When MoPt5 in Cmmm, #65 is calculated with DFT (r2SCAN), the bare intraband plasma frequency ħω_p is 4.75 eV, the lowest of the three principal unscreened plasma energies is 3.66 eV, the plasmonic quality factor −ε1/ε2 at 633 nm is 0.32, the solar absorptance αs (opaque) is 29 %, the light transmittance τv of a 10 nm layer is 10 % and the hyperbolic spectral bandwidth Δ(ħω) is 0.00 eV.